We ran DFT-PBEsol on intermetallic Ba$_2$CoAl in R3m (remark: without LO-TO splitting) and found that its top optical phonon is 289 cm-1.
When Ba$_2$SnPbO$_6$ (barium tin lead oxide) in C2/m is calculated with TASK, the mean electron mass is 0.35 m_e.